First-principles data

Task: estimate the HSE06 result for tetragonal YTi2AlC in P4/mmm (remark: doubtful: it includes the strain energy of another functional's geometry).
Answer: ΔE_mix vs. Pm-3m Y3AlC and Pm-3m Ti3AlC 174.5 meV/atom